r2SCAN+D3(BJ) run on TeO2 (space group Aea2, No. 41) finished: lowest optical phonon frequency at Γ (imaginary shown as negative) = -40.80 cm-1
r²SCAN run on Fe3Al (space group Fm-3m) finished: lowest optical phonon frequency at Γ (imaginary shown as negative) = 180.4 cm-1